Computed values

DFT (r2SCAN) predicts that the C-Mg pair (C_{i}–Mg_{Si}) in 4H-SiC (No. 186) (4H polytype, charge -2, Cs symmetry, local vibrational mode: the highest of 3, mainly a stretch of C-C) has an isotope shift of the harmonic wavenumber (¹³C in place of ¹²C at the defect's C) of -30.8 cm-1 and an isotope shift of the harmonic wavenumber (¹³C in place of ¹²C at a C 1.33 Å from the defect's C) of -30.6 cm-1.